2×1-reconstructed Si(100) with each dimer atom terminated by one H, reaction Si-H* + Cu(dmap)2 → Si-Cu(dmap)* + Hdmap (ligand exchange on a hydrogen-ended surface; dmap = 1-dimethylamino-2-propoxo), 1.18 nm² supercell; r2SCAN+rVV10; formed Cu-Si bond length in the final state (FS): 2.21 Å